Computed values

When Mg2FeO4 (magnesium iron oxide) (Cmmm, No. 65) (magnetic moments in a 120° spiral) is calculated with WC (remark: doubtful: the smearing may have much effect on the result), the energy relative to the FM-initialized state is -0.790 meV per Fe atom.